Computed values

[HSE06 ΔSCF] SiO2 on polar 4H-SiC surfaces, C atom (bonded to 3 Si at 1.77 to 1.79 Å; 2.4 Å from the defect's centre; 1.0 Å into the 4H-SiC from the interface at the Si face (0001) of 4H-SiC) at a Si vacancy with added 2 H (charge -2; 3.4 Å into the 4H-SiC from the interface at the Si face (0001) of 4H-SiC) in a stack (remark: atoms' shifts narrowly missed their lab check; one small model of the interface): ΔBE (C 1s, same atom, with defect minus without) = -2.75 eV
[PBEsol ΔSCF on r2SCAN+rVV10 geometries] α-cristobalite SiO2(101) with OSiMe3 and OH coverages of 2.4 and 2.4 nm⁻², C atom (in C10H10Ni; bonded to H and 2 C, and to C of the surface) of reacted NiCp2 (turned into C11H13Ni (with CH3 from the slab, on Si)), at a coverage of 0.61/nm² (remark: not checked against measurements; one of several forms of this termination; other products may be lower): C 1s chemical shift referenced to the carbon atom bonded to 4 H in the free CH4 molecule = -1.26 eV
[r2SCAN ΔSCF on r2SCAN+rVV10 geometries] adsorbate-free β-Si3N4(0001), C atom (bonded to 2 H and C, and to N of the surface) of intact adsorbed C2H4, at a coverage of 0.67/nm² (remark: not checked against measurements; the surface is metastable, as it has a lower form): C 1s XPS chemical shift referenced to the C atom bonded to C and 2 H in the free C2H4 molecule = 0.60 eV, C 1s chemical shift in the initial-state approximation, referenced to carbon bonded to 2 H and one C in the free C2H4 molecule = 2.16 eV, ΔBE_final-state(C 1s) vs. C bonded to 2 H and C in C2H4(g) = -1.56 eV
[r2SCAN ΔSCF on r2SCAN+rVV10 geometries] pristine tungsten (110) substrate, C atom (bonded to H, N and 2 C; one of 2 alike) of intact adsorbed SiH3(NiPr2), at a coverage of 0.88/nm² (remark: not checked against measurements; partly dissociated, with a bond stretched by over 18%; at best metastable, as a reacted form is lower; the hole is probably overscreened in this small cell; a charge-transfer final state, so the main line may lie higher): core-level C 1s binding-energy shift (relative to C bonded to H, N and 2 C in gaseous SiH3(NiPr2), after adding the adsorbate-free surface's work function) = -0.68 eV, final-state (screening) part of the C 1s shift (relative to C bonded to H, N and 2 C in gaseous SiH3(NiPr2), after adding the adsorbate-free surface's work function) = -1.49 eV